First-principles data

At the GGA-PBEsol level, Si2HfVN4 in R3m shows a density of 7.787 g/cm³, a mean distance to the nearest neighbour of 1.959 Å, a lattice constant a of 2.853 Å, a lattice constant c of 31.01 Å and a mean distance from the Si site to its 6 nearest neighbours of 1.966 Å.